[hybrid DFT (HSE06)] rhombohedral LaAlO₃ (space group R3̄c), substitutional zinc on the aluminum site (ZnAl), charge-state-specific ground-state geometry (remark: rough, as the host's stress is far from linear; the supercell may bias an open shell's anisotropy; not checked against measurements): (+1/0) charge transition level above the VBM at +1.5% hydrostatic volume change = 0.350 eV, Fermi level above E_V at which the stable charge state changes between +1 and 0, for the lowest-energy defect orientation at -1% strain under uniaxial stress along [100] = 0.311 eV, Fermi level above E_V at which the stable charge state changes between +1 and 0, for the lowest-energy defect orientation at +1% strain under uniaxial stress along [100] = 0.353 eV
[hybrid DFT (HSE06)] monoclinic HfO₂ (space group P2₁/c), complex formed by substitutional barium on the hafnium site and substitutional niobium on the hafnium site (BaHf–NbHf), charge-state-specific ground-state geometry (remark: the pair may not be bound; the supercell may bias an open shell's anisotropy; it may have changed its form; not checked against measurements): (-2/-3) charge transition level above the VBM at +1.5% hydrostatic volume change = 4.972 eV, CTL (-2/-3) referenced to the valence band edge, -2% in-plane biaxial strain on (001) = 5.063 eV